compound	case	functional	remark	Ru-O separation at the saddle point for the dissociating bond [Å]	ν‡ (magnitude of the imaginary frequency, fixed slab) [1/cm]	net QTAIM charge on the adsorbate in the transition state [e]	ZPVE correction to the forward barrier height [eV]
the reaction RuO* → Ru* + O* on Al/Ru-terminated RuAl(110)	-	rev-vdW-DF2	-	2.17	98	-1.54	-0.02
decomposition of RuO₄* to RuO₃* + O* on Ru/Si-terminated RuSi(110) in the CsCl structure type, preloaded with 4.1 I/nm²	A = 0.97 nm²	rev-vdW-DF2	the surface itself rearranges; the layer rearranges into a higher form than its reference, and a lower one may exist; an earlier saddle may be higher	2.87	111	-3.69	-0.01